Compound & Space group & System & Method & Remark & Result \\
\hline
Ca3S2Te & P-3m1 & -0.75% biaxial strain in the (0001) plane & r2SCAN+D4 & - & elastic strain energy 1.016 meV/atom; average in-plane stress (σ$_{xx}$ + σ$_{yy}$)/2 (tensile > 0) -0.785 GPa \\
CoAs$_{2}$ & P2$_{1}$/c, monoclinic & uniaxial strain ε = -1% along [010] & DFT (r2SCAN) & - & elastic strain energy 1.617 meV/atom; uniaxial normal stress (compression negative) -3.398 GPa \\
CdInAsS & R3m & +1.5% uniaxial strain along [0001], other dimensions held & MACE-MPA-0 (machine-learned potential) & - & elastic strain energy 1.958 meV/atom; uniaxial normal stress (compression negative) 1.472 GPa \\
BeZn$_{3}$Se$_{4}$ & Pm, monoclinic & +0.8% isotropic strain within the (010) plane & DFT (r2SCAN) & - & elastic strain energy 1.133 meV/atom; average in-plane stress (σ$_{xx}$ + σ$_{yy}$)/2 (tensile > 0) 1.059 GPa \\
CdBe$_{3}$S$_{3}$Se & Pmm2, orthorhombic & uniaxial strain ε = -3% along [100] & MACE-MPA-0 (machine-learned potential) & - & elastic strain energy 5.521 meV/atom; uniaxial normal stress (compression negative) -3.373 GPa \\
AlGaSnI$_{6}$ & R3, rhombohedral & uniaxial strain ε = +1% along [1$\bar{1}$00] & r2SCAN+D3(BJ) & - & elastic strain energy 0.222 meV/atom; uniaxial normal stress (compression negative) 0.177 GPa \\
MgCdHg2Se4 & I-42m & +0.8% uniaxial strain along [100] & DFT (PBEsol) & - & elastic strain energy 0.130 meV/atom; uniaxial normal stress (compression negative) 0.189 GPa \\
ZnAl$_{2}$SnO$_{6}$ & P$\bar{3}$m1, trigonal & +2.4% isotropic strain within the (0001) plane & MACE-MPA-0+D3(BJ) (machine-learned potential) & - & elastic strain energy 11.27 meV/atom; average in-plane stress (σ$_{xx}$ + σ$_{yy}$)/2 (tensile > 0) 6.118 GPa \\
HfO2 & P42/nmc & -3.6% biaxial strain in the (001) plane, other dimensions held & DFT (PBEsol) & - & elastic strain energy 62.70 meV/atom; average in-plane stress (σ$_{xx}$ + σ$_{yy}$)/2 (tensile > 0) -27.41 GPa \\
TiRh7 & Fm-3m & +1% biaxial strain in the (001) plane & GFN1-xTB (tight binding) & - & elastic strain energy 2.760 meV/atom; average in-plane stress (σ$_{xx}$ + σ$_{yy}$)/2 (tensile > 0) 2.859 GPa \\
InGaN2 & I-42d & +1% biaxial strain in the (001) plane & GFN1-xTB (tight binding) & - & elastic strain energy 1.102 meV/atom; average in-plane stress (σ$_{xx}$ + σ$_{yy}$)/2 (tensile > 0) 1.164 GPa \\
rock-salt CdS & - & uniaxial strain ε = +1% along [110] & DFT (PBEsol) & - & elastic strain energy 0.566 meV/atom; uniaxial normal stress (compression negative) 0.933 GPa \\
GeSi$_{4}$C$_{4}$Sn & I$\bar{4}$, tetragonal & uniaxial strain ε = +0.75% along [001] & DFT (PBEsol) & - & elastic strain energy 0.507 meV/atom; uniaxial normal stress (compression negative) 1.669 GPa \\
GaAs & - & +1.5% shear, axes [110] and [001] & DFT (PBEsol) & - & elastic strain energy 0.883 meV/atom; τ$_{shear}$ 0.821 GPa \\
AgCu2AsTe4 & I-42m & +0.8% biaxial strain in the (001) plane & hybrid DFT (HSE06) & - & elastic strain energy 0.604 meV/atom; average in-plane stress (σ$_{xx}$ + σ$_{yy}$)/2 (tensile > 0) 0.428 GPa \\
GaPO$_{4}$ & I$\bar{4}$, tetragonal & uniaxial strain ε = +0.5% along [110] & PBEsol+D3 & - & elastic strain energy 0.028 meV/atom; uniaxial normal stress (compression negative) 0.126 GPa \\
BaSi6N8O & Imm2 & -1.2% biaxial strain in the (001) plane & DFT (PBEsol) & - & elastic strain energy 4.514 meV/atom; average in-plane stress (σ$_{xx}$ + σ$_{yy}$)/2 (tensile > 0) -5.101 GPa \\
Zn$_{3}$Ga$_{2}$Se$_{6}$ & R3, rhombohedral & uniaxial strain ε = +2% along [0001] & DFT (LDA) & - & elastic strain energy 2.702 meV/atom; uniaxial normal stress (compression negative) 2.069 GPa \\
WNi$_{2}$ & Immm, orthorhombic & +2% biaxial strain in (001), no Poisson relaxation & SevenNet-0 (machine-learned potential) & - & elastic strain energy 18.94 meV/atom; average in-plane stress (σ$_{xx}$ + σ$_{yy}$)/2 (tensile > 0) 11.75 GPa \\
SnS$_{2}$ & Fd$\bar{3}$m, cubic & uniaxial strain ε = -2.4% along [001] & DFT (LDA) & - & elastic strain energy 2.168 meV/atom; uniaxial normal stress (compression negative) -1.265 GPa \\
beta-cristobalite SiO$_{2}$ & I$\bar{4}$2d, tetragonal & +2% strain along [110], no Poisson relaxation & BKS (force field) & doubtful & elastic strain energy 4.355 meV/atom; uniaxial normal stress (compression negative) 4.119 GPa \\
In2Al2P3Sb & R3m & +1% biaxial strain in the (11-20) plane & r2SCAN+SOC & - & elastic strain energy 2.197 meV/atom; average in-plane stress (σ$_{xx}$ + σ$_{yy}$)/2 (tensile > 0) 1.385 GPa \\
ZnSnF$_{6}$ & R$\bar{3}$, rhombohedral & +3% biaxial strain in (0001), no Poisson relaxation & DFT (PBEsol) & - & elastic strain energy 2.454 meV/atom; average in-plane stress (σ$_{xx}$ + σ$_{yy}$)/2 (tensile > 0) 0.895 GPa \\
wurtzite ZnTe & P63mc & +2.4% biaxial strain in the (0001) plane, other dimensions held & DFT (r2SCAN) & - & elastic strain energy 11.61 meV/atom; average in-plane stress (σ$_{xx}$ + σ$_{yy}$)/2 (tensile > 0) 2.653 GPa \\
RbScTe$_{2}$ & P6$_{3}$/mmc, hexagonal & +0.8% isotropic strain within the (0001) plane & DFT (r2SCAN) & - & elastic strain energy 0.892 meV/atom; average in-plane stress (σ$_{xx}$ + σ$_{yy}$)/2 (tensile > 0) 0.514 GPa \\
RbScGeCl6 & P312 & -2.25% biaxial strain in the (10-10) plane & r2SCAN+rVV10 & - & elastic strain energy 1.439 meV/atom; average in-plane stress (σ$_{xx}$ + σ$_{yy}$)/2 (tensile > 0) -0.346 GPa \\
Bi$_{2}$O$_{2}$Se & I4/mmm, tetragonal & +3% biaxial strain in (100), no Poisson relaxation & PET-OMat-S (machine-learned potential) & - & elastic strain energy 16.18 meV/atom; average in-plane stress (σ$_{xx}$ + σ$_{yy}$)/2 (tensile > 0) 4.279 GPa \\
InAl$_{3}$P$_{3}$As & Pmm2, orthorhombic & +0.75% isotropic strain within the (001) plane & DFT (r2SCAN) & - & elastic strain energy 0.941 meV/atom; average in-plane stress (σ$_{xx}$ + σ$_{yy}$)/2 (tensile > 0) 0.894 GPa \\
LaFeF$_{6}$ & Fm$\bar{3}$m, cubic & +0.8% isotropic strain within the (110) plane & PET-OMat-S (machine-learned potential) & - & elastic strain energy 0.867 meV/atom; average in-plane stress (σ$_{xx}$ + σ$_{yy}$)/2 (tensile > 0) 0.872 GPa \\
Al2B3N5 & R3m & -1.5% biaxial strain in the (0001) plane & DFT (PBEsol) & - & elastic strain energy 7.293 meV/atom; average in-plane stress (σ$_{xx}$ + σ$_{yy}$)/2 (tensile > 0) -10.47 GPa \\
rock-salt BaO & - & +1% biaxial strain in (110), no Poisson relaxation & DFT (PBEsol) & - & elastic strain energy 2.082 meV/atom; average in-plane stress (σ$_{xx}$ + σ$_{yy}$)/2 (tensile > 0) 1.713 GPa \\
orthorhombic Sb2Se3 & Pnma & -3% biaxial strain in the (010) plane & HSE06+D3 & doubtful & elastic strain energy 6.860 meV/atom \\